According to r2SCAN, Ba2LuNbO6 (Fm-3m) has a driving force (−ΔE) for reaction with solid Si of 1.09 eV per Si atom and a first-stage gravimetric Si uptake capacity of 8.1 %. According to r2SCAN, monoclinic double perovskite Sr2ScNbO6 has a driving force (−ΔE) for reaction with solid Si of 1.12 eV per Si atom and a first-stage gravimetric Si uptake capacity of 12.7 %.